Computed values

- Y₂GeCl₂ (No. 166), freestanding sheet, layer count 3: DFT (LDA) conduction band minimum below the vacuum level 4.5 eV
- Ga6Te3SeS2 (Cm), sheet, 2 layers: r2SCAN+rVV10+SOC (remark: doubtful) conduction band minimum below the vacuum level 3.5 eV